Within DFT-PBEsol, Mg substituting for In (site 2 of 5) in In5As2Sb3 [R3m] (20% Mg) (remark: doubtful) is found to have a density of states N(E) averaged over approximately EF ± 0.4 eV of 0.314 states/eV per atom.

GaAl6 [R-3m] was studied in DFT-PBEsol, where its density of states N(E) averaged over approximately EF ± 0.4 eV equals 0.363 states/eV per atom.

NbGa3 [I4/mmm] was studied in DFT-PBEsol, where its density of states N(E) averaged over approximately EF ± 0.4 eV equals 0.196 states/eV per atom.

Within AM05, HfN [Immm, #71] is found to have a density of states N(E) averaged over approximately EF ± 0.4 eV of 0.295 states/eV per atom.

R8 Ge was studied in GFN1-xTB (tight binding), where its density of states N(E) averaged over approximately EF ± 0.4 eV equals 0.137 states/eV per atom.

Within DFT-PBEsol, neutral V_N in Nb2CN [R-3m, #166] (28-atom cell) is found to have a density of states N(E) averaged over approximately EF ± 0.4 eV of 0.340 states/eV per atom.

RuLaSi [P4/nmm, #129] was studied in DFT-PBEsol, where its density of states N(E) averaged over approximately EF ± 0.4 eV equals 0.671 states/eV per atom.

In4AsN2Sb [Pmm2, #25] was studied in PBEsol+D3(BJ), where its density of states N(E) averaged over approximately EF ± 0.4 eV equals 0.277 states/eV per atom.